compound; space group; functional; result
SnPt2S3Se3; Cm; MACE-MPA-0+D3(BJ) (machine-learned potential); "shear modulus (Hill average) 23.19 GPa; Young's modulus (Hill average) 60.48 GPa; Poisson's ratio (Hill average) 0.304"
Ga2In2AlP3As2; Cm; PET-OMat-S (machine-learned potential); "shear modulus (Hill average) 36.22 GPa; Young's modulus (Hill average) 91.10 GPa; highest zone-centre vibration of the computed cell 402.0 cm⁻¹; energy of mixing from In3Ga2P3As2 and Al3Ga2P3As2 in the Cm structure 5.179 meV/atom"
Sn2Cu3Mn3; Amm2; MACE-MPA-0 (machine-learned potential); "shear modulus (Hill average) 38.47 GPa; Young's modulus (Hill average) 98.48 GPa; Poisson's ratio (Hill average) 0.280; longitudinal speed of sound in a polycrystal 3.905 km/s; transverse speed of sound in a polycrystal 2.158 km/s; elastic Debye temperature 290.9 K"
TlLi3Te3; Pm-3m; PBE; "shear modulus (Hill average) 9.74 GPa; Young's modulus (Hill average) 26.04 GPa; elastic constant C11 51.84 GPa; elastic constant C12 13.97 GPa; elastic constant C44 6.03 GPa"